r2SCAN on r2SCAN+rVV10 geometries gives an O atom (bonded to C, and to Al of the surface; one of 2 alike) of intact adsorbed W(CO)6 on bare NiAl(110) (coverage 1.08 per nm²) (remark: at best metastable, as a reacted form is lower) a Q_Bader of O (ground state) of -1.31 e, an O Bader charge (core-hole state, incl. hole charge) of -0.85 e and a Bader electrons gained by the adsorbate upon core-hole creation (overestimates the charge transfer) of 0.93.
r2SCAN molecular dynamics gives one impact of a neutral 6.8 eV Xe atom on pristine Pt(111) (polar angle of incidence 30°, impact parameters of 1.00 Å and 1.90 Å with respect to two first-layer Pt atoms, surface temperature 0 K, depth counted downward from the top host atom) (remark: one trajectory, not a mean) an increase in potential energy at t = 1.3 fs of -0.06 eV, an increase in potential energy at t = 24 fs of -0.10 eV, an increase in potential energy at t = 44.4 fs of -0.10 eV, an increase in potential energy at t = 64.9 fs of 0.20 eV, an increase in potential energy at t = 86.4 fs of 1.37 eV and an increase in potential energy at t = 107.2 fs of 3.84 eV.
transition-state theory on r2SCAN+rVV10 predicts that one Ar atom in a-HfO2 (remark: not checked against measurements; a learned potential made the glass; uncertain by an order of magnitude or more; a real film may be far more permeable; in some cells a lower path may be missing) has a lg P at 25 °C (permeability P in mol/(m·s·Pa), dilute permeant, median over 5 cells) of -102.5, a lg P at 200 °C (permeability P in mol/(m·s·Pa), dilute permeant, median over 5 cells) of -70.0 and a lg P at 400 °C (permeability P in mol/(m·s·Pa), dilute permeant, median over 5 cells) of -53.5.
HSE06 on r2SCAN geometries gives a Zn atom (bonded to 3 O and 1 H; to 4 O without the defect; 1.66 Å from the defect) at an O vacancy holding one H (charge -1; as H on metal; the missing O was bonded to 2 Ga and 2 Zn; nearest metals Ga at 1.3 Å, Zn at 1.8 Å, Zn at 2.1 Å, Zn at 3.2 Å and Zn at 3.4 Å) in amorphous Ga-Zn-O with Ga:Zn = 1:1 (remark: such values missed their lab check; a learned potential made the glass; metals trap two of the electrons, and in HSE06 such forms are almost never as stable as charge +1) a ⁶⁷Zn quadrupolar coupling constant C_Q of 25.6 MHz.
rev-vdW-DF2 gives substitutional Al at the Co site 0.1 Å below the Co/Si-terminated CoSi(100) surface an Al height above the topmost atoms of the clean surface of 0.29 Å, an Al offset from the lattice site of 0.38 Å, a shortest Al–Si distance of 2.44 Å, a shortest Al–Co distance of 2.59 Å, an atoms-in-molecules (AIM) charge of aluminum of 1.41 e and a Δr_max (host atoms) of 0.21 Å.
ωB97M-V//ωB97X-D3(BJ) predicts that the gas-phase electron-impact dissociative ionization e + MoH(CO)3 → Mo(CO)3⁺ + H + 2e (remark: not checked against measurements) has a thermochemical threshold Eth(0 K) of 9.57 eV.
DFT (PBEsol) predicts that wurtzite ZnO with 8.33% Na and 8.33% Al on the cation sublattice (σ = 0, monodomain, single SQS configuration, Zn40Na4Al4O48) (remark: not checked against measurements) has a piezoelectric tensor element e33 of 1.24 C/m², a piezoelectric tensor element e31 of -0.54 C/m², a piezoelectric tensor element e15 of -0.45 C/m² and an effective thin-film piezoelectric coefficient e31,f of -1.20 C/m².
r2SCAN ΔSCF on r2SCAN+rVV10 geometries gives a Cl atom (bonded to Ge of the surface) of reacted Cl2 (split into Cl (on Ge) and Cl (on Si)) on H:Si0.5Ge0.5(100)-(2×1) with both atoms of every dimer singly H-terminated (adsorbed at a surface density of 0.82 × 10¹⁴ per cm²) (remark: one random arrangement of the alloy; other products may be lower) a Cl 2p3/2 BE (vs. E_vac of the adsorbate-free surface, one-point calibration to experiment) of 203.26 eV.
PBE0-D3(BJ)/SMD//B3LYP-D4 predicts that the aqueous oxidation of the Si-Si bond of Si(OH)3-SiH2BH3⁻ (a cluster model of boron-doped silicon) by peracetic acid (3 further explicit waters, etchant at 1 mol/L, one-step oxidation) (remark: this method missed its lab check; the change with temperature is unreliable) has a log10 of the Eyring rate constant per bond (s⁻¹) at 80 °C and 1 M etchant of -0.6.
r2SCAN+rVV10 predicts that a shorted capacitor of wurtzite AlN (0001) between Ti-ended TiN(111) electrodes (16 cation planes thick, rock-salt TiN strained to fit the film, abrupt single-domain model) (remark: not checked against measurements; sensitive to spin) has a displacement field D in the middle of the film of 136.0 μC/cm2.
harmonic transition-state theory on rev-vdW-DF2 predicts that N2_ad → 2 N_ad on Ir(211) with a preadsorbed F layer of 11.0 atoms nm⁻² (slab area 1.09 × 10⁻¹⁴ cm² per cell) (remark: this method missed its lab check on clean surfaces' barriers; the barrier may be too high, as the path starts above the reactants' lowest state; the layer rearranges into a higher form than its reference, and a lower one may exist) has a log10(sr) at 300 °C, with sr the reactive sticking coefficient without blocking by the layer of -21.0.
PBE0-D3(BJ)/SMD//B3LYP-D4 gives the aqueous cleavage of the Ge-O bond of Ge(GeH3)3-OH (a cluster model of germanium) by HF2⁻ (associative pathway, 3 additional explicit waters, etchant concentration 1 mol/L) (remark: this method missed its lab check) a reactant-complex free energy at 25 °C, referenced to the free reactants of 17.8 kJ/mol, a free energy of activation from the separated reactants to the first transition state at 25 °C (Ge–F bond formation with 2 hydrogen transfers) of 56.3 kJ/mol, a free energy of intermediate 1 (adduct) at 25 °C with respect to the separated reactants of 33.7 kJ/mol, a relative free energy of the second transition structure (H transfer) at 25 °C, with the sum of the isolated reactants set to zero of 49.7 kJ/mol, a second-intermediate free energy referenced to the free reactants (adduct, 25 °C) of 46.8 kJ/mol and a free energy of TS3 with respect to the isolated reactants at 25 °C for Ge–O bond cleavage with 2 hydrogen transfers of 58.0 kJ/mol.